First-principles data

Zn grain boundary diffusion along the Σ9 (221)[1-10] symmetric tilt boundary in fcc Rh by DFT-r2SCAN (remark: this method missed its lab check) -> vacancy-mediated migration barrier of substitutional Zn on Rh sites along [1-10], as an Zn–vacancy pair 1.04 eV, vacancy-mediated migration barrier of substitutional Zn on Rh sites along [11-4], as an Zn–vacancy pair 1.15 eV, energy barrier for Zn interstitial or interstitialcy migration along [1-10] 0.81 eV, energy barrier for Zn interstitial or interstitialcy migration along [11-4] 1.86 eV
amorphous Ga-Zn mixed oxide with a molar Ga-to-Zn ratio of 1:1, O atom (neighbours Ga at 1.83 Å (which has 4 O), Zn at 1.89 Å (4 O), Ga at 1.90 Å (5 O)), quenched structure 4, no defects, broadening of 1 eV, energy axis shifted so the ZnO peak matches experiment by r²SCAN with half a core hole (remark: such values missed their lab check; a learned potential made the glass) -> O K-edge absorption threshold (taken at a cross-section of 0.25 Mb) 532.48 eV, center of gravity of the O K-edge absorption from 528 to 548 eV 539.47 eV, position of the 1st of 5 absorption peaks at the O K edge 534.5 eV, absorption peak position E_peak at the O K edge (peak 2 of 5) 536.4 eV, O K-edge absorption peak energy (3rd of 5 peaks) 538.3 eV, oxygen K-edge absorption peak energy (4th of 5 peaks) 541.1 eV
NH2/NH-terminated a-Si3N4 (4.3 NH2 nm⁻², 4.3 NH nm⁻²), etch step (*N)2(*NH)Si(OH) + H2O(g) → (*N)2Si(OH)2···*NH2 (H2O adding across the Si-N back bond (to *NH)), at the Si initially bonded to O (1.64 Å) and three N (1.71, 1.79 and 1.86 Å), 1.16 nm² cell by rev-vdW-DF2//r²SCAN+rVV10 (remark: not checked against measurements; one patch of a glass that a learned potential made; one site of one small amorphous model; the surface is metastable, as it has a lower form) -> E_ads = E(surface + reactant) − E(surface) − E(reactant) -0.68 eV
hydroxylated wurtzite ZnO(10-10), with 3.0 terminal OH, 3.0 bridging OH and 3.0 H2O per nm², Ti atom (in C9H21O3Ti; bonded to 3 O, and to O of the surface) of the adsorbed product of the step O-H* + Ti(OiPr)4 → O-Ti(OiPr)3* + iPrOH, coverage 0.75 per nm² by PBEsol ΔSCF on r²SCAN+rVV10 geometries (remark: its lab check passed, but had no case like this; its calibration, in a metal, may not carry over; the product may have lower forms; less sure, as electrons probably drifted into a level that the hole pulls down; less sure for a transition metal in a compound) -> Ti 2p3/2 BE (vs. E_vac of the adsorbate-free surface, one-point calibration to experiment) 460.96 eV
AlH(CH3)2* dissociation to Al(CH3)2* + H* on the (110) face of Al-terminated Al3Ti carrying 3.6 N(CH3)2 per nm², surface cell area 1.4 nm² by harmonic transition-state theory on rev-vdW-DF2 (remark: this method missed its lab check on clean surfaces' barriers; the layer rearranges into a higher form than its reference, and a lower one may exist; an adsorbed state may be short-lived; only an estimate, as no saddle converged) -> log10 of the reverse rate coefficient in s⁻¹ per surface site at 300 °C, for unit coverages of the reacting species 11.6
bare Co(0001) surface, surface Co atom (bonded to 9 Co, and to O and C of the adsorbate; 0.1 Å above the adsorbate-free surface's top heavy atom) beside the adsorbed product of the step OMe* → O* + CH3* (earlier: OMe is adsorbed alone), surface coverage 1.19 nm⁻² by r²SCAN on r²SCAN+rVV10 geometries (remark: the product may have lower forms) -> Co Bader charge (ground state) 0.34 e, Bader charge on Co in the core-hole state, including the charge of the hole 0.19 e, ground-state local spin moment of Co 1.86 μ_B, local spin magnetic moment on Co in the core-hole state 0.56 μ_B
wurtzite GaN with Nd on 25% of the cation sites, stress-free, one quasi-random Ga36Nd12N48 cell, uniform polarization reversal through the layered hexagonal structure by r²SCAN+rVV10 (remark: not checked against measurements) -> energy barrier to polarisation reversal, ΔE_b 366.8 meV per formula unit, energy of the switched state relative to the initial state, with the dopant sites unchanged 12.8 meV per formula unit, P_sp (half the switching charge along c) 113.7 μC/cm2
Pt solute atom at the [0001]-tilt Σ7 (21-30) symmetric GB in hexagonal close-packed Ru, Ru substitutional site, 2.1 Å off the boundary plane, 1 solute/0.61 nm² by DFT-r2SCAN (remark: this method missed its lab check) -> energy change on moving the solute from a substitutional site in bulk Ru to the segregation site -0.15 eV
gas-phase dissociation As(SMe)3⁻ → As(SMe)2⁻ + SMe by ωB97M-V//ωB97X-D3(BJ) (remark: not checked against measurements) -> dissociation energy (T = 0 K) 1.09 eV
polar orthorhombic (Pca21) Hf0.5Zr0.5O2 with Y on 3.12% of the cation sites and F on 1.56% of the anion sites, zero stress, single Zr16Hf15YO63F SQS, homogeneous polarization switching via Pbcm, O ions crossing the cation planes by r²SCAN+rVV10 (remark: not checked against measurements) -> energy barrier to polarisation reversal, ΔE_b 144.4 meV per formula unit, energy of the switched state relative to the initial state, with the dopant sites unchanged 0.5 meV per formula unit, P_sp (half the switching charge along c) 66.3 μC/cm2
hydroxylated α-cristobalite SiO2(101) (single silanols, 4.9 OH/nm²), C atom (in C5H12CuNO; bonded to 2 H, N and C) of the adsorbed product of the step O-H* + Cu(dmap)2 → O-Cu(dmap)* + Hdmap (dmap = 1-dimethylamino-2-propoxo), surface coverage 0.61 nm⁻² by PBEsol ΔSCF on r²SCAN+rVV10 geometries (remark: not checked against measurements; the product may have lower forms) -> ΔE_B(C 1s) relative to C bound to 4 H in CH4(g) 1.15 eV
gaseous SnClBr2, name: dibromochlorotin by binary-encounter-Bethe (BEB) theory on G0W0 levels//ωB97X-D3(BJ) (remark: not checked against measurements) -> total electron-impact ionization cross section Q_ion(10 eV) 0.0588 Å², total electron-impact ionization cross section Q_ion(12 eV) 0.669 Å², total electron-impact ionization cross section Q_ion(15 eV) 3.43 Å², total electron-impact ionization cross section Q_ion(20 eV) 7.62 Å², total electron-impact ionization cross section Q_ion(30 eV) 12.6 Å², total electron-impact ionization cross section Q_ion(50 eV) 15.7 Å²